Simulation summary

Compound; Theory; Surface energy γ [J/m²]; Potential at the clearing threshold [eV]; Distance to the nearest boundary in the phase diagram [eV]; Energy change upon segregation ΔE_seg [eV]
(001) surface of Ge-containing Si at +2% strain and a relative Sb chemical potential of −0.65 eV; LDA; 1.10; -0.942; 0.28; -0.0576